1. Ti2NaKTe4 [P2/c], double counting: fixed, bands: r2scan, kelvin: 600: r2SCAN+DMFT at 600 K with a fixed double counting, paramagnetic E_g (DMFT, paramagnetic) 0.0 eV, DMFT long-time local moment along one axis in the paramagnetic state, maximum over sites 0.85 μB, maximum DMFT instantaneous local moment √⟨m_z²⟩ 1.63 μB
2. Ca3Sn [Pm-3m]: r2SCAN volume 31 Å3/atom
3. SrBeC2O6 [C2]: HSE06 computed bandgap 7.1 eV
4. MoNiCaO6 [P-1]: r2SCAN+U computed bandgap 0.6 eV
5. ZrNbO4 [C2/m]: r2SCAN elastic shear modulus 94 GPa, E 240 GPa
6. WNa4Se4S [P21/c]: PET-MAD, harmonic, on a structure that the potential relaxed and DFT didn't wavenumber of the lowest-lying q = 0 optical phonon computed with an ML potential (negative for an unstable mode) 13 cm⁻¹, ML-potential frequency of the top Gamma-point phonon excluding the LO shift 468 cm⁻¹, lowest phonon frequency at cell-doubling wavevectors from a machine-learning potential (negative if imaginary) 9 cm⁻¹, frequency of the most unstable phonon mode with a machine-learned interatomic potential (negative, or 0 if all modes are stable) 0 cm⁻¹, upper limit of the phonon spectrum predicted by an ML potential 478 cm⁻¹, average vibrational frequency calculated with a machine-learned force field 139 cm⁻¹
7. AgLaSb2O5 [P4/mbm]: r2SCAN+rVV10 ρ_calc 7.09 g/cm^3, decomposition energy (negative if stable) 295 meV per atom, cohesive energy E_c 4.77 eV/atom
8. ZnNi3As2 [P6/mmm]: r2SCAN ρ_calc 7.67 g/cm^3, decomposition energy (negative if stable) 117 meV per atom, cohesive energy E_c 3.70 eV/atom, electronic density of states at the Fermi level N(E_F) 0.54 per eV per atom
9. InGeO [R-3m]: r2SCAN ρ_calc 5.40 g/cm^3, decomposition energy (negative if stable) 350 meV per atom, cohesive energy E_c 3.72 eV/atom, electronic density of states at the Fermi level N(E_F) 0.03 per eV per atom
10. Cr3KCs2H12 [R-3m]: r2SCAN computed bandgap 2.3 eV
11. Ni2ScB [P6222]: r2SCAN net magnetization 0.0 Bohr magnetons per atom
12. NbSnF6 [C2/m]: r2SCAN+rVV10 ρ_calc 5.28 g/cm^3, decomposition energy (negative if stable) 20 meV per atom, cohesive energy E_c 4.92 eV/atom